With r2SCAN, we obtain for ThTa₂O₇ [#12] (remark: without LO-TO splitting) a top zone-centre optical mode of 822 1/cm.
With r2SCAN, we obtain for LaTiTaO₆ [#5] (remark: without LO-TO splitting) a top zone-centre optical mode of 770 1/cm.
With r2SCAN, we obtain for NaYP₂S₆ [#2] (remark: without LO-TO splitting) a top zone-centre optical mode of 623 1/cm.
Calculations on NiScTeO6 [P42nm] with r²SCAN+U (remark: without LO-TO splitting) yield a top zone-centre optical mode of 762 1/cm.
Calculations on YWN₃ [#15] with r2SCAN (remark: without LO-TO splitting) yield a top zone-centre optical mode of 1048 1/cm.
With r²SCAN+U, we obtain for SrCa₂CrF₈ [#47] (remark: has imaginary modes; without LO-TO splitting) a top zone-centre optical mode of 428 1/cm.
Calculations on Sr2PtInO6 [P21/c] with r2SCAN (remark: without LO-TO splitting) yield a top zone-centre optical mode of 705 1/cm.
With r²SCAN+U, we obtain for Cr2SiO4 [Fddd] (remark: without LO-TO splitting) a top zone-centre optical mode of 974 1/cm.
With r2SCAN, we obtain for SrMgSi₂P₄ [#82] (remark: without LO-TO splitting) a top zone-centre optical mode of 507 1/cm.
With r²SCAN+U, we obtain for Sr2MnGe2O7 [P-421m] (remark: without LO-TO splitting) a top zone-centre optical mode of 856 1/cm.
Calculations on CoMnCrO4 [P4122] with r²SCAN+U (remark: without LO-TO splitting) yield a top zone-centre optical mode of 678 1/cm.
Calculations on BaZn₂F₆ [#162] with r2SCAN (remark: without LO-TO splitting) yield a top zone-centre optical mode of 442 1/cm.
With r²SCAN+rVV10, we obtain for CsCeS₂ [#166] (remark: without LO-TO splitting) a top zone-centre optical mode of 250 1/cm.
With r²SCAN+U, we obtain for CsFePO4·6H2O [Imm2] (remark: has imaginary modes; without LO-TO splitting) a top zone-centre optical mode of 3316 1/cm.
With r2SCAN, we obtain for Ca2(PO4)Cl [Pbcm] (remark: without LO-TO splitting) a top zone-centre optical mode of 1096 1/cm.
With r2SCAN, we obtain for C14 TiMn₂ (remark: without LO-TO splitting) a top zone-centre optical mode of 375 1/cm.